Calculated properties

[Boltzmann equation in PET-MAD, on a structure that the potential relaxed and DFT didn't] BeS (F-43m), temperature: 300, grain: 20: coherence (tunnelling) conductivity normalised to total κL at room temperature (BTE, MLIP force constants) = 0.62 %, proportion of heat-carrying phonon scattering due to 4-phonon interactions at room temperature (Peierls-Boltzmann equation, machine-learning force field) = 5.5 %, Λ50 at room temperature (phonon BTE, MLIP) = 204.8 nm, aa component of the lattice thermal conductivity tensor at room temperature (phonon Boltzmann equation, ML interatomic potential) = 163.35 W/(m K), phononic thermal conductivity κph parallel to the crystallographic b axis at room temperature from the BTE with a machine learning potential (MLP) = 163.35 W/(m K), c-axis lattice thermal conductivity at room temperature from the Boltzmann transport equation with a machine-learned potential = 163.35 W/(m K)